Simulation summary

We ran HSE06 on r2SCAN+rVV10 geometries on monoclinic (P21/c) Hf0.5Zr0.5O2 with Zn on 3.12% of the cation sites and compensating vacancies on 1.56% of the O sites (stress-free, one quasi-random Zr16Hf15ZnO63 cell) (remark: not checked against measurements) and found that its calculated band-gap energy (counting any defect levels) is 5.36 eV.
When the gas-phase dissociative ionization e⁻ + MgMeCl → MgMe⁺ + Cl + 2 e⁻ is calculated with r2SCAN-D4//ωB97X-D3(BJ) (remark: not checked against measurements), the thermodynamic energy threshold E$_{thr}$ at 0 K is 11.57 eV.
When rock salt-type AlN:Zn,Ti (4.17% Zn, 4.17% Ti, relative to all cations) (zero stress, one Al$_{44}$Zn$_2$Ti$_2$N$_{48}$ special quasirandom structure (SQS)) is calculated with HSE06 on r2SCAN+rVV10 geometries (remark: not checked against measurements), the VBM relative to wurtzite, aligned at the anions is 0.62 eV and the CBM relative to wurtzite CBM (aligned at the anions) is -0.69 eV.
When rutile-type TiO$_2$ with 1 substitutional Al on the Ti sublattice and 1 interstitial H per 8-formula-unit cell (fully strained single-domain (110) epilayer on SnO$_2$, lowest-energy configuration sampled, SG P1, axes as in ideal rutile, a ≤ b, at 0 K and constant strain) is calculated with LDA (remark: the same calculation in r2SCAN+rVV10 missed its lab check; the cell is polar, so this may be a frozen ferroelectric's response; undoped rutile TiO2 comes out much too soft), the lowest principal static dielectric constant is 49.8, the intermediate principal value of the static permittivity tensor is 50.0 and the largest principal zero-frequency dielectric constant is 65.7.
We ran HSE06 on r2SCAN geometries on a Zn atom (bonded to 4 O; 3.06 Å from the defect) at interstitial H (charge -1; as a hydroxyl; nearest metals Zn at 2.3 Å, Zn at 2.4 Å, In at 2.5 Å, Zn at 2.8 Å and Zn at 3.1 Å) in In-Ga-Zn oxide (amorphous, 1:1:2 metal atomic ratio) (remark: such values missed their lab check; a learned potential made the glass; metals trap two of the electrons, and in HSE06 such forms are almost never as stable as charge +1; the sign means little, as η is near 1) and found that its ⁶⁷Zn NMR quadrupolar coupling parameter C_Q is -28.6 MHz.
When the gas-phase dissociative ionization e⁻ + C6H5F → C6H4F (SMILES Fc1[c]cccc1) + H⁺ + 2 e⁻ (parent molecule: fluorobenzene) is calculated with ωB97M-V//ωB97X-D3(BJ), the thermodynamic energy threshold E$_{thr}$ at 0 K is 18.40 eV.
We ran r2SCAN molecular dynamics on a PKA on the C sublattice of carbon in Fd$\bar{3}$m (184-atom simulation box at 0 K, one trajectory at recoil energy 35.7 eV, 4 bonded C neighbours, knock-on along [-1 0.19 0] at 47° to the direction towards one of them, C atom 3.5 Å forward along the recoil axis and 0.7 Å off it) and found that its primary knock-on atom (PKA) kinetic energy E$_k$ at a simulation time of 25.63 fs is 2.40 eV, its primary knock-on atom (PKA) kinetic energy E$_k$ at a simulation time of 36.48 fs is 0.88 eV, its primary knock-on atom (PKA) kinetic energy E$_k$ at a simulation time of 54.87 fs is 0.43 eV, its primary knock-on atom (PKA) kinetic energy E$_k$ at a simulation time of 81.53 fs is 0.72 eV and its primary knock-on atom (PKA) kinetic energy E$_k$ at a simulation time of 122.29 fs is 0.12 eV.
When the band of the rock of CH3 bonded to Si (mixed with the antisymmetric Si-C stretch of CH3 bonded to Si; the 3rd highest in wavenumber of 3 such; 2 modes per cell) at the reacting site after the step O-H* + SiMe3(NMe2) → O-SiMe3* + HNMe2 on hydroxylated m-ZrO$_2$($\bar{1}$11) surface at a bridging OH coverage of 4.5 nm⁻² (lateral cell size 1.3 nm²) is calculated with rev-vdW-DF2 (remark: such values missed their lab check in r2SCAN+rVV10; the product may have lower forms), the harmonic vibrational frequency (intensity-weighted average) is 667 cm-1.
We ran r2SCAN on a Cr$_{\mathrm{Ga}}$ center in alpha-gallium mononitride (net magnetization 2 μB (q = +1), 3 μB (q = 0)) (remark: such values missed their lab check) and found that its Franck–Condon energy E$_{FC}$ in final charge state +1, from the ground-state geometry of initial charge state 0 is 0.66 eV, its Huang–Rhys factor in charge state +1, starting from the geometry of charge state 0 is 11, its ħΩ (charge +1, +1/0 configuration coordinate) is 53 meV, its Franck–Condon energy E$_{FC}$ in final charge state 0, from the ground-state geometry of initial charge state +1 is 0.64 eV, its Huang–Rhys factor in charge state 0, starting from the geometry of charge state +1 is 11 and its ħΩ (charge 0, +1/0 configuration coordinate) is 50 meV.
We ran r2SCAN+rVV10 on the removal of one surface atom as H2O(g) on initially bare amorphous HfO2, after adsorbing 7.5 HCl per nm² (1.20 nm² cell) (remark: not checked against measurements; a rebuilt layer, which a real surface needn't reach; an upper bound; one patch of a glass that a learned potential made) and found that its removal energy at the easiest site found, with any ligands taken from the surface is 0.53 eV.
We ran transition-state theory on r2SCAN+rVV10 on the reaction Ru(dmpd)* + H2 → RuH* + Hdmpd on amorphous SiO2 with 4.1 OH per nm², carrying the product of O-H* + Ru(dmpd)2 → O-Ru(dmpd)* + Hdmpd (at a gas pressure of 10 Pa, in a 1.45 nm² simulation cell) (remark: not checked against measurements; one patch of a glass that a learned potential made; the precursor's own reaction is doubtful; the slab has a lower form) and found that its Arrhenius-form activation energy for release of the gaseous product from the surface at 250 °C is 2.79 eV, its log10 of the pre-exponential of the product desorption step in s⁻¹ at 250 °C is 20.7 and its 250 °C desorption rate constant of the gaseous product, as log10(k/s⁻¹) is -6.2.
We ran PBEsol on the band of the antisymmetric Mo-F stretch of F bonded to Mo (mixed with the motion of the slab's own bonds; the higher in wavenumber of 2 such; 2 modes per cell) at the reacting site after the step N-MoF5* + NH3 → N-MoF4(NH2)* + HF (earlier: MoF6 binds at N-H and loses F as HF; one surface proton had also moved) on β-Si3N4(0001) with 6.0 NH2 and 6.0 NH per nm² (1.5 nm² cell) (remark: not checked against measurements; the product may have lower forms; less sure, as it couples to atoms that were held; rough, from few k-points) and found that its in-plane infrared intensity I$_x$ + I$_y$ per cell is 200 km/mol.
We ran r2SCAN on the γ-line for a rigid shift of 1/2[1$\bar{1}$1] on the (110) plane of NiGa in Pm$\bar{3}$m and found that its magnitude of the slip vector is 2.492 Å.
We ran optB88-vdW//rev-vdW-DF2 on the reaction dmap* + O* → CH3N(CH2)CH2CH(CH3)O* + OH* on Ni(111) (dmap: 1-dimethylamino-2-propoxide) (remark: not checked against measurements) and found that its ΔE of reaction with adsorbates at infinite separation is 0.32 eV.
When an isolated neutral He–S atom pair (zero of energy at infinitely separated atoms, lowest electronic state obtained) is calculated with scalar-relativistic PBE0 (remark: not checked against measurements), the interaction energy ΔE$_{int}$ at 1.2 Å is 3.048 eV, the interaction energy ΔE$_{int}$ at 1.3 Å is 2.324 eV, the interaction energy ΔE$_{int}$ at 1.4 Å is 1.951 eV, the interaction energy ΔE$_{int}$ at 1.5 Å is 1.768 eV, the interaction energy ΔE$_{int}$ at 1.6 Å is 1.689 eV and the interaction energy ΔE$_{int}$ at 1.8 Å is 1.039 eV.
When tantalum trialuminide (103) in I4/mmm (outer planes as cut: Al/Ta/Al/Al at depths of 0.0/0.6/1.1/1.7 Å, axes: 3.8 × 3.8 × 8.6 Å) is calculated with r2SCAN+rVV10//rev-vdW-DF2 (remark: not checked against measurements), the surface energy per unit area (at mid-range chemical potentials) is 3.00 J/m2.
We ran r2SCAN ΔSCF on r2SCAN+rVV10 geometries on a surface O atom (bonded to 3 Ti; level with the adsorbate-free surface's top heavy atom) beside reacted O2 (turned into HO2 (with H from the slab, on Ti)) on TiN(111), with a full layer of O in the places of the next N, and H on one O in three (coverage 1.08 per nm²) (remark: its lab check passed, but had no case like this; an idealized termination; other products may be lower) and found that its binding energy E$_b$ of the oxygen 1s level with respect to the Fermi energy after calibration to one experimental line is 530.65 eV.
When the reaction CCCC* → CCC* + C* on Ir(111) is calculated with harmonic transition-state theory on r2SCAN+rVV10//rev-vdW-DF2 (remark: the same calculation in rev-vdW-DF2 missed its lab check on barriers), the log₁₀ of the forward rate constant k$_f$ (s⁻¹) at 200 °C is 2.6, the log₁₀ of the forward rate constant k$_f$ (s⁻¹) at 300 °C is 4.4, the log₁₀ of the forward rate constant k$_f$ (s⁻¹) at 400 °C is 5.8 and the 300 °C reverse rate constant per site at unit coverages, log10(k/s⁻¹) is -1.0.
When NH$_2$ on clean Al(111) (intact molecule, surface coverage 0.91 nm^-2) is calculated with rev-vdW-DF2, the d$_{min}$(N_ads-Al_surf) is 2.01 Å.
We ran r2SCAN-D4//ωB97X-D3(BJ) on the gas-phase dissociative electron attachment e⁻ + BH(PH3) → BH⁻ + PH3 (remark: not checked against measurements) and found that its thermodynamic energy threshold E$_{thr}$ at 0 K is 1.08 eV.
We ran rev-vdW-DF2//r2SCAN+rVV10 on the reaction AlCl3(PMe3)2* + 3 H* (on O) → Al vacancy holding 3 H + AlCl3(PMe3)2(g) at a top Al atom (originally bonded to 3 O) on adsorbate-free amorphous Al$_2$O$_3$ (lateral cell area of 1.11 nm²) (remark: not checked against measurements; a state may be metastable; one patch of a glass that a learned potential made) and found that its E$_{des}$(etch product) is 1.44 eV.
When the reaction Hf(OCH3)* + F* + Si(CH3)3(OCH3)(g) → Hf(OCH3)2* + SiF(CH3)3(g) at a top Hf atom (originally bonded to already come out onto the surface, 6.3 Å from its site, and has 6 F) on fluorinated ($\bar{1}$11) surface of monoclinic HfO$_2$ with 18.3 F atoms per nm² (reconstructed surface, 1.31 nm² cell) is calculated with RPBE//r2SCAN+rVV10 (remark: not checked against measurements; includes a rearrangement of the surface; the surface has many rebuilt forms, and lower ones may exist; the surface is metastable, as it has a lower form), the ΔE$_{uptake}$ of the ligand is 0.09 eV.
We ran B3LYP-D4/C-PCM on the second intermediate state on the reaction path for Ga–As bond rupture by H$_3$PO$_4$ in water-solvated Ga(OH)$_2$(H$_2$O)-AsH$_2$ (cluster model for GaAs) (1 further explicit water, etchant at 1 mol/L, a path on which the metal first binds the new group; at this point: with the bond whole and a new group other than water on the metal) and found that its d(Ga–As) for the bond to the leaving group is 2.455 Å.
We ran r2SCAN-D4//ωB97X-D3(BJ) on the gas-phase ion-pair formation e⁻ + Al(NH2) → Al⁺ + NH2⁻ + e⁻ (remark: not checked against measurements) and found that its thermodynamic energy threshold E$_{thr}$ at 0 K is 9.80 eV.
When Ag substituting for Si at the (011) twin boundary in C54 TiSi$_2$ (3.53 solute atoms per nm², with a the shortest axis and c the longest) is calculated with LAK + Landauer transport (remark: the same calculation in r2SCAN missed its lab check on pure metals' clean boundaries; may not be converged), the solute-induced increase in specific grain boundary resistance is 1.05 fΩ m², the specific resistance is 1.87 fΩ m², the average electron reflection coefficient is 53.5 % and the G/A (Landauer) is 0.2862 ×10¹⁵ S/m².
When the gas-phase dissociative electron attachment e⁻ + B(OMe) → B + OCH3⁻ is calculated with ωB97M-V//ωB97X-D3(BJ) (remark: not checked against measurements), the thermodynamic energy threshold E$_{thr}$ at 0 K is 4.85 eV.
When Ag on Ta's site in amorphous Ru37Ta37N26 (mean over sites) is calculated with r2SCAN (remark: not checked against measurements; a learned potential made the glass; only 2 sites gave a value; sites were chosen for an easy hop of the host's atom), the migration energy for exchange with a neighbouring Ta vacancy is 0.32 eV.
We ran r2SCAN on LuPd2Si2 in I4/mmm (remark: not checked against measurements) and found that its Si s-orbital share of the PDOS at E$_F$ is 3 %, its Si p-orbital share of the PDOS at E$_F$ is 28 % and its Si d contribution to the projected density of states at the Fermi level is 1 %.
We ran transition-state theory with Eckart tunneling on PBE0-D3(BJ)//ωB97X-D3(BJ) on the gas-phase oxidative addition Rh(EtCp)(CO) + NH3 → RhH(EtCp)(NH2)(CO) (remark: the same calculation in ωB97M-V missed its lab check on rates; may be far slower at low pressure; the pair may be trapped as a complex) and found that its log10 rate constant (cm3 molecule-1 s-1, 100 °C, high-P limit) is -14.2, its log10 rate constant (cm3 molecule-1 s-1, 200 °C, high-P limit) is -14.2, its log10 rate constant (cm3 molecule-1 s-1, 300 °C, high-P limit) is -14.1 and its log10 rate constant (cm3 molecule-1 s-1, 400 °C, high-P limit) is -14.1.
We ran LDA on r2SCAN+rVV10 geometries on (Y_Hf, V_O) defect pair at the 180° domain wall parallel to (010) in the polar orthorhombic Pca2₁ phase of Hf$_{0.5}$Zr$_{0.5}$O$_2$ (tetragonal pattern maintained, in-register polar layers, cation planes alternating along the c axis, defect charge +1, sites (0, 0, 0) and (-0.25, -0.25, 0.25) in nonpolar parent coordinates, O site with CN = 3, DW area per defect 53 Å², DW motion keeping each O in its cation tetrahedron) (remark: not checked against measurements) and found that its ΔE‡ for motion of the undefected domain wall, same area of wall is 0.080 eV.
When antipolar orthorhombic (Pbca) ZrO2 with Gd on 6.25% of the cation sites and compensating vacancies on 1.56% of the O sites (clamped to the polar phase's (111) plane at +1% biaxial strain, in its own lowest orientation, one quasi-random Zr30Gd2O63 cell) is calculated with r2SCAN (remark: not checked against measurements), the smallest of the three pseudocubic lattice parameters is 5.096 Å, the intermediate edge length of the pseudocubic cell is 5.152 Å and the maximum pseudocubic lattice parameter is 5.303 Å.
When w-AlN:B with B at 2.08% of cation sites (zero stress, one Al$_{47}$BN$_{48}$ special quasirandom structure (SQS)) is calculated with r2SCAN+rVV10 (remark: not checked against measurements), the lattice constant a is 3.093 Å and the unit-cell parameter c is 4.956 Å.